[DFT-LDA] cubic Ca6Ag16N (space group Im-3m, no. 229), neutral C_{i} center, 46-atom cell, from the pure elements (remark: doubtful: it includes the strain energy of another functional's geometry): defect formation energy = 0.97 eV
[DFT (r2SCAN)] CV2 (space group Pbcn), (110) surface, 7.1 Å film: mean distance to the nearest neighbour = 1.946 Å, distance between the film's outermost nuclei = 5.847 Å, shortest distance between two atoms = 1.892 Å
[MVS] trigonal ordered Si0.5Ge0.125Sn0.375 (space group P3m1, no. 156), neutral V_{Ge} center, 32-atom cell: density of states within about 0.4 eV of the Fermi level = 0.161 states/eV per atom
[DFT (r2SCAN)] CrB-type ZrAl (space group Cmcm, no. 63), Na_{Zr} center, 1 in 12: substitution energy = 2.57 eV
[DFT (PBEsol)] monoclinic Na2TlAs (space group P21/m, no. 11), neutral H_{i} center, 32-atom cell, from the pure elements: defect formation energy = 0.40 eV
[HISS] trigonal BaV2F6 (space group P-31m, no. 162), (11-20) slab, 8.3 Å film (remark: not the ground state): electron affinity = 1.64 eV
[DFT (r2SCAN)] rhombohedral La5Y3S8 (space group R-3m, no. 166): energy of formation = -2.39 eV per atom
[DFT (r2SCAN)] TiPd8 (space group I4/mmm), (001) surface, 7.7 Å film: density of states within about 0.2 eV of the Fermi level = 0.893 states/eV per atom
[MACE-MPA-0 (machine-learned potential)] monoclinic Zr4Mo4Si3Ge (space group Pm, no. 6): energy of formation = -0.71 eV per atom
[DFT (r2SCAN)] tetragonal AuAgIn (space group I4mm, no. 107): lattice constant a = 3.630 Å, lattice constant c = 8.743 Å, density = 12.10 g/cm³, mean distance to the nearest neighbour = 2.894 Å, shortest distance between two atoms = 2.885 Å
[r2SCAN+D3(BJ)] 2H-TaSe2 (space group P63/mmc), Cu substituting for Ta, 1 in 8: substitution energy = 3.11 eV
[DFT (r2SCAN)] monoclinic Ta2V2C3 (space group C2/m, no. 12), (001) slab, 5.0 Å film: surface energy = 2.42 J/m²